Calculated properties

Task: estimate the PBEsol at r2SCAN's lattice result for S on O's site in HfZrO4 (Pc) (polar orthorhombic phase, Hf and Zr in alternate (001) planes, charge 0, at a 3-fold site of O, C1 symmetry).
Answer: average distance between the defect S atom and 2 neighboring Hf atoms 2.380 angstrom